At the DD-r2SCANH level, YSc4In2N7 [C2/m] shows a computed widest gap near the Fermi level of 2.036 eV and a computed gap between filled and empty levels of 2.036 eV.